DFT results

Zn<sub>2</sub>SnSiAs<sub>4</sub> [I-4, No. 82], holes in the valence band | HSE06 with spin–orbit coupling | Seebeck coefficient at 900 K (doping 1e+18 per cm³): 642 μV/K | Seebeck coefficient at 900 K (doping 1e+19 per cm³): 445 μV/K | Seebeck coefficient at 900 K (doping 1e+20 per cm³): 258 μV/K | Seebeck coefficient at 900 K (doping 1e+21 per cm³): 112 μV/K
BaB<sub>2</sub>O<sub>4</sub> [R3c, No. 161], holes in the valence band | HSE06 with spin–orbit coupling (remark: The holes are so heavy that they may hop rather than move in bands, which the calculation assumes) | Seebeck coefficient at 900 K (doping 1e+18 per cm³): 784 μV/K | Seebeck coefficient at 900 K (doping 1e+19 per cm³): 586 μV/K | Seebeck coefficient at 900 K (doping 1e+20 per cm³): 387 μV/K | Seebeck coefficient at 900 K (doping 1e+21 per cm³): 186 μV/K
Cu<sub>2</sub>MgIn<sub>2</sub>S<sub>5</sub> [Cm, No. 8], holes in the valence band | r2SCAN with spin–orbit coupling (remark: The undoped crystal's own electrons and holes change the coefficient by 10 μV/K or more up to 10¹⁹ per cm³ at 600 K and up to 10¹⁹ at 900 K, and the second set's often at heavier doping and lower temperature too. Those values, of which some even have their sign reversed, hang on the gap, and on giving electrons and holes the same relaxation time. r2SCAN usually makes a gap too narrow. HSE06 gives these bands a gap of 1.26 eV) | Seebeck coefficient at 900 K (doping 1e+18 per cm³): -163 μV/K | Seebeck coefficient at 900 K (doping 1e+19 per cm³): 87 μV/K | Seebeck coefficient at 900 K (doping 1e+20 per cm³): 271 μV/K | Seebeck coefficient at 900 K (doping 1e+21 per cm³): 114 μV/K
delafossite PrCuO<sub>2</sub>, electron carriers | r2SCAN with spin–orbit coupling | Seebeck coefficient at 900 K (doping 1e+18 per cm³): -694 μV/K | Seebeck coefficient at 900 K (doping 1e+19 per cm³): -496 μV/K | Seebeck coefficient at 900 K (doping 1e+20 per cm³): -301 μV/K | Seebeck coefficient at 900 K (doping 1e+21 per cm³): -129 μV/K
SrY2O4 [Fd-3m], holes | HSE06 with spin–orbit coupling | Seebeck coefficient at 900 K (doping 1e+18 per cm³): 832 μV/K | Seebeck coefficient at 900 K (doping 1e+19 per cm³): 633 μV/K | Seebeck coefficient at 900 K (doping 1e+20 per cm³): 435 μV/K | Seebeck coefficient at 900 K (doping 1e+21 per cm³): 237 μV/K
Si2(CN2)N2 [Aea2], holes | r2SCAN with spin–orbit coupling | Seebeck coefficient at 900 K (doping 1e+18 per cm³): 857 μV/K | Seebeck coefficient at 900 K (doping 1e+19 per cm³): 658 μV/K | Seebeck coefficient at 900 K (doping 1e+20 per cm³): 460 μV/K | Seebeck coefficient at 900 K (doping 1e+21 per cm³): 264 μV/K
ZnWN<sub>2</sub> [P6<sub>3</sub>/mmc, No. 194], holes in the valence band | HSE06 with spin–orbit coupling | Seebeck coefficient at 900 K (doping 1e+18 per cm³): 447 μV/K | Seebeck coefficient at 900 K (doping 1e+19 per cm³): 373 μV/K | Seebeck coefficient at 900 K (doping 1e+20 per cm³): 189 μV/K
KPrO<sub>2</sub> [R-3m, No. 166], holes in the valence band | HSE06 | Seebeck coefficient at 900 K (doping 1e+18 per cm³): 944 μV/K | Seebeck coefficient at 900 K (doping 1e+19 per cm³): 746 μV/K | Seebeck coefficient at 900 K (doping 1e+20 per cm³): 548 μV/K | Seebeck coefficient at 900 K (doping 1e+21 per cm³): 350 μV/K
YSiF<sub>7</sub> [P2<sub>1</sub>, No. 4], holes in the valence band | HSE06 with spin–orbit coupling (remark: The holes are so heavy that they may hop rather than move in bands, which the calculation assumes) | Seebeck coefficient at 900 K (doping 1e+18 per cm³): 963 μV/K | Seebeck coefficient at 900 K (doping 1e+19 per cm³): 765 μV/K | Seebeck coefficient at 900 K (doping 1e+20 per cm³): 567 μV/K | Seebeck coefficient at 900 K (doping 1e+21 per cm³): 370 μV/K
CdZnSe<sub>2</sub> [I-42d, No. 122], holes in the valence band | HSE06 with spin–orbit coupling | Seebeck coefficient at 900 K (doping 1e+18 per cm³): 667 μV/K | Seebeck coefficient at 900 K (doping 1e+19 per cm³): 469 μV/K | Seebeck coefficient at 900 K (doping 1e+20 per cm³): 278 μV/K | Seebeck coefficient at 900 K (doping 1e+21 per cm³): 126 μV/K
Ba<sub>2</sub>CaO<sub>3</sub> [P-3m1, No. 164], holes in the valence band | r2SCAN with spin–orbit coupling | Seebeck coefficient at 900 K (doping 1e+18 per cm³): 883 μV/K | Seebeck coefficient at 900 K (doping 1e+19 per cm³): 684 μV/K | Seebeck coefficient at 900 K (doping 1e+20 per cm³): 486 μV/K | Seebeck coefficient at 900 K (doping 1e+21 per cm³): 290 μV/K
K<sub>3</sub>NaW<sub>2</sub>O<sub>8</sub> [C2/c, No. 15], holes in the valence band | HSE06 with spin–orbit coupling (remark: The holes are so heavy that they may hop rather than move in bands, which the calculation assumes) | Seebeck coefficient at 900 K (doping 1e+18 per cm³): 893 μV/K | Seebeck coefficient at 900 K (doping 1e+19 per cm³): 694 μV/K | Seebeck coefficient at 900 K (doping 1e+20 per cm³): 496 μV/K | Seebeck coefficient at 900 K (doping 1e+21 per cm³): 296 μV/K